First-principles data

When SrYNi2P2 (P-3m1) is calculated with r2SCAN meta-GGA, the stiffness coefficient c11 is 204 GPa, the stiffness coefficient c12 is 80.8 GPa, the stiffness coefficient c13 is 60.5 GPa, the stiffness coefficient c33 is 147 GPa, the stiffness coefficient c44 is 50.3 GPa and the stiffness coefficient c14 is -0.1 GPa. When sodium aluminum molybdate (P-3m1) is calculated with r2SCAN meta-GGA, the average atomic basin volume of sodium from Bader analysis is 8.9 Å^3, the average atomic basin volume of aluminum from Bader analysis is 3.2 Å^3, the average atomic basin volume of molybdenum from Bader analysis is 10.9 Å^3 and the average atomic basin volume of oxygen from Bader analysis is 16.5 Å^3.